Calculated properties

[r2SCAN with HSE06 band edges] WSi2 on CdSe(000-1) (remark: this method failed a lab check: a barrier's change between two contacts on one III–V crystal; this method failed a lab check: a barrier's change between two nitrides or other such compounds on Si or Ge): Schottky barrier Φ_n = -0.116 eV, Schottky barrier Φ_p = 1.53 eV
[r2SCAN with HSE06 band edges] Hf on BP(001) (remark: this method failed a lab check: a barrier's change between two contacts on one III–V crystal; this method failed a lab check: a barrier's change between two nitrides or other such compounds on Si or Ge): Schottky barrier Φ_n = 0.565 eV, Schottky barrier Φ_p = 1.38 eV
[r2SCAN+rVV10 with HSE06 band edges] Ti(0001) [P6₃/mmc]/BN(111)B [F4̄3m] stack, coincidence cell 2 (remark: this method failed a lab check: a barrier's change between two metals on one substrate): Schottky barrier Φ_n = 4.62 eV, Schottky barrier Φ_p = 1.17 eV
[r2SCAN+rVV10 with HSE06 band edges] Pd₂Si(112̄1) [P6̄2m]/SnO₂(101) [P4₂/mnm] stack (remark: this method failed a lab check: a barrier's change between two metals on one substrate): Schottky barrier Φ_n = 0.0281 eV, Schottky barrier Φ_p = 2.82 eV
[r2SCAN+rVV10 with HSE06 band edges] Au(100) [Fm3̄m]/CsBr(110) [Pm3̄m] stack, coincidence cell 2 (remark: this method failed a lab check: a barrier's change between two metals on one substrate): Schottky barrier Φ_n = 2.82 eV, Schottky barrier Φ_p = 2.74 eV
[r2SCAN+rVV10 with HSE06 band edges] MgCu₂(111) [Fd3̄m]/CaSe(100) [Fm3̄m] stack (remark: this method failed a lab check: a barrier's change between two metals on one substrate): Schottky barrier Φ_n = 0.816 eV, Schottky barrier Φ_p = 2.03 eV
[r2SCAN+rVV10 with HSE06 band edges] monolayer MoSSe (Se side down) on Ti(11-20) (remark: the sheet didn't stay whole; this method failed a lab check: a barrier's change between two contacts, against spectra): Schottky barrier Φ_n = 1.03 eV, Schottky barrier Φ_p = 0.917 eV
[r2SCAN+rVV10 with HSE06 band edges] Pm-3m PrCd(100) on Fm-3m LiF(100) (remark: this method failed a lab check: a barrier's change between two metals on one substrate; 4f levels left out): Schottky barrier Φ_n = 3.56 eV, Schottky barrier Φ_p = 8.29 eV
[r2SCAN+rVV10 with HSE06 band edges] Nb₂AlC(0001) [P6₃/mmc]/SrO(100) [Fm3̄m] stack (remark: this method failed a lab check: a barrier's change between two metals on one substrate): Schottky barrier Φ_n = 1.37 eV, Schottky barrier Φ_p = 3.40 eV
[r2SCAN+rVV10 with HSE06 band edges] Ag(110) [Fm3̄m]/SnO₂(100) [P4₂/mnm] stack, coincidence cell 2 (remark: this method failed a lab check: a barrier's change between two metals on one substrate): Schottky barrier Φ_n = -0.377 eV, Schottky barrier Φ_p = 3.23 eV [experimental value: Ag on SnO2: Schottky barrier for electrons 0.65 eV (298 K, photoresponse)]
[r2SCAN+rVV10 with HSE06 band edges] NiSi₂(111) [Fm3̄m]/C(111) [Fd3̄m] stack (remark: this method failed a lab check: a barrier's change between two metals on one substrate): Schottky barrier Φ_n = 4.31 eV, Schottky barrier Φ_p = 0.994 eV
[r2SCAN with HSE06 band edges] PtSi contact on GaAs(001) (remark: this method failed a lab check: a barrier's change between two contacts on one III–V crystal; this method failed a lab check: a barrier's change between two nitrides or other such compounds on Si or Ge): Schottky barrier Φ_n = 0.707 eV, Schottky barrier Φ_p = 0.518 eV
[r2SCAN with hybrid band edges] a-Al₀.₇Ba₀.₃O₀.₈₂N₀.₃₅/GaN stack (remark: a learned potential made the glass; this method failed a lab check: barrier for electrons): conduction band lineup (insulator measured from the semiconductor) = 1.46 eV
[r2SCAN with HSE06 band edges] ZrSi₂ contact on In₂AsP(110) (remark: this method failed a lab check: a barrier's change between two contacts on one III–V crystal; this method failed a lab check: a barrier's change between two nitrides or other such compounds on Si or Ge): Schottky barrier Φ_n = 0.189 eV, Schottky barrier Φ_p = 0.562 eV
[r2SCAN with HSE06 band edges] Na on InP(001) (remark: this method failed a lab check: a barrier's change between two contacts on one III–V crystal; this method failed a lab check: a barrier's change between two nitrides or other such compounds on Si or Ge): Schottky barrier Φ_n = 0.184 eV, Schottky barrier Φ_p = 1.15 eV
[r2SCAN+rVV10 with HSE06 band edges] NbSe₂/MoTe₂ monolayer (remark: this method failed a lab check: a barrier's change between two contacts, against spectra): Schottky barrier Φ_n = 1.36 eV, Schottky barrier Φ_p = 0.0163 eV
[r2SCAN with HSE06 band edges] Co₂Si contact on AlGaSb₂(110) (remark: this method failed a lab check: a barrier's change between two contacts on one III–V crystal; this method failed a lab check: a barrier's change between two nitrides or other such compounds on Si or Ge): Schottky barrier Φ_n = 0.217 eV, Schottky barrier Φ_p = 0.631 eV
[r2SCAN+rVV10 with HSE06 band edges] NiSi₂(110) [Fm3̄m]/BaSnO₃(100) [Pm3̄m] stack (remark: this method failed a lab check: a barrier's change between two metals on one substrate): Schottky barrier Φ_n = -0.0414 eV, Schottky barrier Φ_p = 2.63 eV
[r2SCAN+rVV10 with HSE06 band edges] Pt₂Si(101) [I4/mmm]/CdO(100) [Fm3̄m] stack, coincidence cell 2 (remark: this method failed a lab check: a barrier's change between two metals on one substrate): Schottky barrier Φ_n = -0.622 eV, Schottky barrier Φ_p = 1.50 eV
[r2SCAN+rVV10 with HSE06 band edges] Au(111) [Fm3̄m]/NdRhO₃(100) [Pnma] stack (remark: this method failed a lab check: a barrier's change between two metals on one substrate; 4f levels left out): Schottky barrier Φ_n = 1.22 eV, Schottky barrier Φ_p = 1.04 eV
[r2SCAN+rVV10 with HSE06 band edges] Hf₃AlN(010) [Cmcm]/KCl(100) [Fm3̄m] stack (remark: this method failed a lab check: a barrier's change between two metals on one substrate): Schottky barrier Φ_n = 0.640 eV, Schottky barrier Φ_p = 5.95 eV
[r2SCAN+rVV10 with HSE06 band edges] VS₂/GaSe monolayer (remark: this method failed a lab check: a barrier's change between two contacts, against spectra): Schottky barrier Φ_n = 2.03 eV, Schottky barrier Φ_p = 0.959 eV
[r2SCAN+rVV10 with HSE06 band edges] LaInO₃(001)/Pt(001) interface: Schottky barrier Φ_n = 2.14 eV
[r2SCAN+rVV10 with HSE06 band edges] Ti₃Al(101̄0) [P6₃/mmc]/BaSb₂O₆(112̄0) [P3̄1m] stack (remark: this method failed a lab check: a barrier's change between two metals on one substrate): Schottky barrier Φ_n = 0.557 eV, Schottky barrier Φ_p = 4.31 eV
[r2SCAN+rVV10 with HSE06 band edges] Pd₃Te₂(010) [Cmcm]/ZrO₂(100) [P4₂/nmc] stack, coincidence cell 2 (remark: this method failed a lab check: a barrier's change between two metals on one substrate): Schottky barrier Φ_n = 2.68 eV, Schottky barrier Φ_p = 3.01 eV
[r2SCAN+rVV10 with HSE06 band edges] Mo₂B(001) [I4/mcm]/CaS(100) [Fm3̄m] stack (remark: this method failed a lab check: a barrier's change between two metals on one substrate): Schottky barrier Φ_n = 0.263 eV, Schottky barrier Φ_p = 3.13 eV
[r2SCAN+rVV10 with HSE06 band edges] WSi₂(001) [I4/mmm]/BAs(100) [F4̄3m] stack (remark: this method failed a lab check: a barrier's change between two metals on one substrate): Schottky barrier Φ_n = 1.33 eV, Schottky barrier Φ_p = 0.427 eV
[r2SCAN with HSE06 band edges] Sb contact on Si(110): Schottky barrier Φ_n = 0.450 eV, Schottky barrier Φ_p = 0.669 eV [experimental value: Sb on Si: Schottky barrier for electrons 0.3 eV (100 to 200 K, n-type, polycrystalline contact, (111) and (100) faces, C-V), Schottky barrier for holes 0.6 eV (single crystal, (111) face, p-type Si, Sb thickness in monolayer regime, synchrotron core-level spectroscopy)]
[r2SCAN+rVV10 with HSE06 band edges] Ti₈C₅(011̄5) [R3̄m]/AlN(101̄0) [P6₃mc] stack (remark: this method failed a lab check: a barrier's change between two metals on one substrate): Schottky barrier Φ_n = 2.49 eV, Schottky barrier Φ_p = 3.16 eV
[r2SCAN+rVV10 with HSE06 band edges] Ag(100) [Fm3̄m]/BaSnO₃(100) [Pm3̄m] stack (remark: this method failed a lab check: a barrier's change between two metals on one substrate): Schottky barrier Φ_n = 0.0543 eV, Schottky barrier Φ_p = 2.53 eV
[r2SCAN+rVV10 with HSE06 band edges] Ni₃Se₂(112̄0) [R32]/LiOH(001) [P4/nmm] stack (remark: this method failed a lab check: a barrier's change between two metals on one substrate): Schottky barrier Φ_n = 1.98 eV, Schottky barrier Φ_p = 4.20 eV
[r2SCAN+rVV10 with HSE06 band edges] P4/mmm FeNi(001) on Amm2 KNbO3(100) (remark: this method failed a lab check: a barrier's change between two metals on one substrate): Schottky barrier Φ_n = 0.0241 eV, Schottky barrier Φ_p = 3.27 eV